Crystal & Case & Functional & Distance from the Cr atom to its nearest neighbour, Ga (charge +2) [Å] \\
\hline
luzonite-type AlAs$_{4}$Ga$_{3}$ & Cr$_{i}$ center, ordered alloy & DFT-HSE06 & 2.65 \\